HCl adsorbed on the hydroxylated (1̄11) surface of monoclinic HfO₂ carrying 2.3 terminal OH, 2.3 bridging OH and 2.3 H₂O per nm², coverage 0.76 per nm², intact by RPBE-D3//r²SCAN+rVV10 (remark: not checked against measurements; at best metastable, as a reacted form is lower in r2SCAN+rVV10) → binding energy to the surface (negative if bound) -0.38 eV
Mo(CO)6 adsorbed on bare α-quartz SiO2(0001), closed by siloxane bridges, coverage 0.70 per nm², intact by rev-vdW-DF2//r²SCAN+rVV10 (remark: not checked against measurements) → binding energy to the surface (negative if bound) -0.30 eV